Calculated properties

1. La_Al near the a-Al$_{2}$O$_{3}$/a-InGaZnO$_{4}$ interface, a-Al$_{2}$O$_{3}$ side of interface 1, d = 1.1 Å: HISS (remark: one site in one model; shallow levels aren't counted; includes a wider rearrangement of the stack) stable charge q between the valence and conduction band edges of a-InGaZnO$_{4}$ 0.00 e
2. pristine aluminum (111) substrate, F atom (in F5W; bonded to W; F-W 1.88 Å) of the adsorbed product of the step WF6 → WF5* + F*, θ = 0.91 nm⁻²: PBEsol ΔSCF on r2SCAN+rVV10 geometries (remark: its lab check passed, but had no case like this; the product may have lower forms) E$_{B}$(F 1s) (E$_{F}$ = 0, calibrated to one experimental line) 683.96 eV
3. Si$_{0.5}$Ge$_{0.5}$(100)-(2×1) with one H on each dimer atom, then H replaced by Cl at 4.9 per nm², recoil ejection of Cl from the surface, outermost Cl coordinated to 1 Ge of the surface, one run after a 3.997 eV kick straight out along the normal, lateral cell area 1.22 nm², 0 K: r2SCAN molecular dynamics chlorine height increase Δh at 13.2 fs 0.58 angstrom, chlorine height increase Δh at 26.4 fs 1.07 angstrom, chlorine height increase Δh at 41.8 fs 1.52 angstrom, chlorine height increase Δh at 63.8 fs 2.02 angstrom, chlorine height increase Δh at 90.2 fs 2.51 angstrom
4. amorphous InGaZnO4 with 6.9 OH per nm², loss peak (mostly the antisymmetric C-H stretch of CH3 bonded to N; the higher in wavenumber of 2 such) in the infrared difference spectrum (after less before, reacting groups only, field normal to the surface, 20 cm-1 line width) of the step O-H* + O-SiMe2(NMe2)* → (O)2SiMe2* + HNMe2 (earlier: SiMe2(NMe2)2 binds at O-H and loses NMe2 as HNMe2), 1.2 nm² cell: r2SCAN+rVV10 (remark: such values missed their lab check in r2SCAN+rVV10; one small patch, and a learned potential made the glass; the product may have lower forms) harm. freq. 3110 cm-1